First-principles data

Within HSE06@PBE, tetragonal CdSnO2 [P4mm] (remark: doubtful: the step to a band edge, which was taken from another method's bands, may not hold here) is found to have a theoretical direct band gap of 1.402 eV.
Within PET-OMat-S (machine-learned potential), NbSiC2 [P3m1] is found to have an atomic volume of 12.4 A^3/atom.
Within Stillinger-Weber (force field), a sheet of WSSe (remark: without LO-TO splitting) is found to have a highest Γ-point phonon frequency of 483 cm⁻¹.
trigonal TiPI [P3m1] was studied in PBE+D3(BJ), where its atomic volume equals 22.9 A^3/atom.
MgZnO2 [R-3m] (+2% uniaxial strain along [1-100]) was studied in PBEsol, where its elastic strain energy equals 2.628 meV/atom and its stress along the uniaxial loading direction (positive for tension) equals 4.575 GPa.
monoclinic LuIn3O6 [Cm] was studied in MACE-MPA-0 (machine-learned potential), where its lowest zone-centre optic mode frequency (negative when imaginary) equals 22.00 cm⁻¹.
An ultrathin sheet of HgGeBr6 was studied in LDA, where its electron affinity (EA) equals 5.49 eV.
Within PBE, tetragonal ordered Ge0.5Si0.5O2 [I-4] (under uniaxial strain of -2% in the [100] direction) is found to have an average electron effective mass of 0.56 m0.